* TlAuSe₂ (#47): r2SCAN magnetic moment per atom 0.00 μB per atom
* BiBS₃ (#173): r²SCAN+rVV10 magnetic moment per atom 0.00 μB per atom
* Na₅Ti₂Cl₁₂ (#147): r²SCAN+rVV10 (remark: the magnetic order is undecided) magnetic moment per atom 0.00 μB per atom
* Bi₂MnO₆ (#136): r²SCAN+U magnetic moment per atom 0.00 μB per atom
* Rb₂NaTaS₄ (#121): r²SCAN+rVV10 magnetic moment per atom 0.00 μB per atom
* ZrCuSiAs-type LaZnAsO: r²SCAN+rVV10 magnetic moment per atom 0.00 μB per atom
* Na3PO4 (P-43m): r2SCAN magnetic moment per atom 0.00 μB per atom
* Sc₂O₂ClF (#59): HSE06+D3 magnetic moment per atom 0.00 μB per atom
* Ca2EuTaO6 (R-3): r2SCAN magnetic moment per atom 0.60 μB per atom
* SrFeAlO4 (P63): r²SCAN+U magnetic moment per atom 0.00 μB per atom
* Te3Cl2 (P21/c): r²SCAN+D4 magnetic moment per atom 0.00 μB per atom
* Ta3OsCu2Si3 (Amm2): PBE magnetic moment per atom 0.00 μB per atom
* NaAlS₂ (#33): r²SCANh magnetic moment per atom 0.00 μB per atom
* CsOCN (Ima2): r2SCAN magnetic moment per atom 0.00 μB per atom
* calcium-intercalated graphite (CaC₆): r2SCAN magnetic moment per atom 0.00 μB per atom
* Bi2MoO6 (Pca21): r²SCAN+rVV10 magnetic moment per atom 0.00 μB per atom